Simulation summary

We ran DFT (PBEsol) on CdMgO4Zn2 (Amm2) (uniaxial strain ∥ [100]: -1%) and found that its theoretical band gap E_g is 0.63 eV.